Calculated properties

[ωB97M-V/SMD//B3LYP-D4 with no outer waters] aqueous [Al(HCO3)(OH)(H2O)4]⁺, octahedral, singlet, ligand bound by 1 O, protonated at O; ligand, in any protonation state: carbonate: intrinsic atomic orbital (IAO) charge of the Al atom = 1.50 e, intrinsic atomic orbital charge on the carbonate ligand = -0.61 e, average IAO charge per water ligand = 0.18 e, OH ligand charge (IAO) = -0.62 e, maximum hydrogen IAO charge = 0.448 e